Computed values

According to DFT-LDA, polar orthorhombic Hf₀.₅Zr₀.₅O₂ (space group 29) with cation-site Mg at 3.12% and compensating O vacancies on 1.56% of the O sublattice ((001) film at -3% biaxial strain, one quasi-random Zr16Hf15MgO63 cell, uniform polarization reversal with the polar and spacer layers swapping roles) (remark: the same calculation in r2SCAN+rVV10 missed its lab check; real films switch at far lower fields) has an Ec (intrinsic, max. path slope, forward) of 11.7 MV/cm and an intrinsic coercive field for backward switching, from the steepest slope of the energy path of 9.6 MV/cm.
According to r2SCAN+rVV10, perovskite BaTiO3 ((111) film at -2% biaxial strain, space group R3m, pseudocubic axes a ≤ b ≤ c) (remark: not checked against measurements) has a mean Ti polar displacement ⟨ua⟩ of 0.087 Å, a mean polar displacement Δ_Ti along b of 0.087 Å and a site-averaged Ti polar displacement δc of 0.087 Å.
At the RPBE//rev-vdW-DF2 level, the surface ring cyclo[CH₂CH₂CH₂CH₂CH] on Si-terminated IrSi(011) (in the setting with b < a < c) (remark: the same calculation in rev-vdW-DF2 missed its lab check) shows a ΔE_form (ref. CH₄(g) and H₂(g)) of 4.46 eV.
According to transition-state theory on optB88-vdW//r2SCAN+rVV10, tricarbonyl(cycloheptatriene)molybdenum adsorbed on a full inhibitor layer of butylphosphonic acid (bound by BuPO3H2 → PC4H10O3* + ½ H2; 5.6 per nm²), less one molecule per cell, on clean TiN (100) facet (1.78 nm² cell) (remark: not checked against measurements; its electronic state is in doubt; with estimated vibrations) has a decadic logarithm of the molecular desorption rate constant in s⁻¹ at 150 °C of 10.5, a decadic logarithm of the molecular desorption rate constant in s⁻¹ at 250 °C of 12.0 and a decadic logarithm of the molecular desorption rate constant in s⁻¹ at 350 °C of 12.9.
At the harmonic transition-state theory on rev-vdW-DF2 level, *CH₃C(C)CHC(C)CH₃ + *O → *CH₃C(C)CHC(C)CH₂ + *OH on Ru(0001) (remark: this method missed its lab check on barriers; the barrier may be too low, as DFT didn't follow the whole path) shows a log10 of the forward reaction rate per site in s⁻¹ at unit coverages and 200 °C of -3.7, a log10 of the forward reaction rate per site in s⁻¹ at unit coverages and 300 °C of -0.8, a log10 of the forward reaction rate per site in s⁻¹ at unit coverages and 400 °C of 1.3 and a lg(k_rev/s⁻¹) at 300 °C, site-normalised, unit coverages of 6.0.
At the optB88-vdW//rev-vdW-DF2 level, the reaction HCl* → Cl* + H* on Si-terminated tetragonal MoSi2(112) precovered with 3.2 Cl per nm² (1.24 nm² cell) (remark: not checked against measurements) shows a reaction energy at infinite separation of the adsorbed species of -1.21 eV.
According to PBE0-D3(BJ)/SMD//B3LYP-D4 with no outer waters, the aqueous half-reaction [MoCl3(OH)(H2O)2] + H⁺ + e⁻ ⇌ [MoCl3(H2O)3] (remark: the same calculation in ωB97M-V/SMD missed its lab check; the method's mean absolute error on like measurements is 0.38 V) has a standard electrode potential vs SHE of 0.41 V.
According to r2SCAN on HSE06 geometries, a Co_Ga center in monoclinic InGaZnO₄ [P2/m] (Ga and Zn ordered in rows, charge +1, spin 3/2, about Cs symmetry, nucleus: O with 1 Co at 1.84 Å and 3 In at 2.31 to 2.32 Å, 1.84 Å from the atom with the most spin) (remark: the ground state is unsure; in a test radical the isotropic part was over 25% off the all-electron value) has a ¹⁷O A_iso of -5.04 MHz and an axial component of the ¹⁷O hyperfine tensor, (A∥ − A_iso)/2 of 5.26 MHz.